{"compound": "cubic Mo4AlSe8", "space_group": "F-43m", "method": "r²SCAN", "ΔHf [eV/atom]": -0.75}
{"compound": "monoclinic ZrGa2Br4Cl2", "space_group": "C2/m", "method": "r²SCAN+rVV10", "ΔHf [eV/atom]": -1.25}
{"compound": "trigonal NiLaCsBr6", "space_group": "P312", "method": "r²SCAN+U+rVV10", "ΔHf [eV/atom]": -1.62}
{"compound": "monoclinic Au6RhSc2", "space_group": "C2/m", "method": "r²SCAN", "ΔHf [eV/atom]": -0.60}
{"compound": "monoclinic Rh2Ba6As", "space_group": "C2/m", "method": "r²SCAN+rVV10", "ΔHf [eV/atom]": -0.49}
{"compound": "CaAgScTe3", "space_group": "P21/m", "method": "r²SCAN+rVV10", "ΔHf [eV/atom]": -1.25}
{"compound": "rhombohedral Zn10AuPt4", "space_group": "R-3m", "method": "r²SCAN", "ΔHf [eV/atom]": -0.36}
{"compound": "rhombohedral Ru2Ni7La3", "space_group": "R-3m", "method": "r²SCAN", "ΔHf [eV/atom]": -0.19}
{"compound": "LiCuHg2Br6", "space_group": "P1", "method": "r²SCAN+rVV10", "ΔHf [eV/atom]": -0.73}
{"compound": "monoclinic RuSiON5H12F7", "space_group": "Pc", "method": "r²SCAN+rVV10", "ΔHf [eV/atom]": -1.35}
{"compound": "orthorhombic MgRbCs2Br5", "space_group": "Immm", "method": "r²SCAN+rVV10", "ΔHf [eV/atom]": -1.91}
{"compound": "tetragonal Au2Pd5La", "space_group": "I4/mmm", "method": "r²SCAN", "ΔHf [eV/atom]": -0.46}
{"compound": "orthorhombic In2PdLa", "space_group": "Cmcm", "method": "r²SCAN", "ΔHf [eV/atom]": -0.77}
{"compound": "orthorhombic FeYSi", "space_group": "Pnma", "method": "r²SCAN", "ΔHf [eV/atom]": -0.52}
{"compound": "trigonal Ga2Au2MgCa", "space_group": "P-3m1", "method": "r²SCAN", "ΔHf [eV/atom]": -0.63}
{"compound": "monoclinic TmRbSiSe4", "space_group": "P2_1/m", "method": "r²SCAN+rVV10", "ΔHf [eV/atom]": -1.41}
{"compound": "orthorhombic LaPb2RbCl8", "space_group": "Pmmm", "method": "r²SCAN+rVV10", "ΔHf [eV/atom]": -2.03}
{"compound": "HfTiMoRh", "space_group": "P4mm", "method": "r²SCAN", "ΔHf [eV/atom]": -0.52}
{"compound": "monoclinic LaPb6O7Cl", "space_group": "C2/m", "method": "r²SCAN+rVV10", "ΔHf [eV/atom]": -1.73}
{"compound": "Y5Fe2Ag", "space_group": "I4/mcm", "method": "r²SCAN", "ΔHf [eV/atom]": -0.01}
{"compound": "orthorhombic In11Ba3", "space_group": "Immm", "method": "r²SCAN", "ΔHf [eV/atom]": -0.48}
{"compound": "BaZnCrF7", "space_group": "P21/c", "method": "r²SCAN+U", "ΔHf [eV/atom]": -3.31}
{"compound": "monoclinic Ga5Ni2Y4", "space_group": "P2/m", "method": "r²SCAN", "ΔHf [eV/atom]": -0.55}
{"compound": "RbMnO2", "space_group": "P-1", "method": "r²SCAN+U", "ΔHf [eV/atom]": -1.93}
{"compound": "monoclinic ZrCe2Cs2Se6", "space_group": "C2/m", "method": "r²SCAN+rVV10", "ΔHf [eV/atom]": -1.89}
{"compound": "SrRh3Si2", "space_group": "P6/mmm", "method": "r²SCAN", "ΔHf [eV/atom]": -0.93}
{"compound": "triclinic AuCuKBr6", "space_group": "P1", "method": "r²SCAN+U+rVV10", "ΔHf [eV/atom]": -0.63}
{"compound": "tetragonal CuIr2Ni", "space_group": "P4mm", "method": "r²SCAN", "ΔHf [eV/atom]": 0.06}
{"compound": "tetragonal Sn3GaPd4Ca2", "space_group": "P-4m2", "method": "r²SCAN", "ΔHf [eV/atom]": -0.70}
{"compound": "tetragonal Ni2As", "space_group": "P4/nmm", "method": "r²SCAN", "ΔHf [eV/atom]": -0.21}
{"compound": "orthorhombic AlSr2SbS5", "space_group": "Cmc2_1", "method": "r²SCAN", "ΔHf [eV/atom]": -1.55}
{"compound": "cubic CeCs2I6", "space_group": "Fm-3m", "method": "r²SCAN+rVV10", "ΔHf [eV/atom]": -1.58}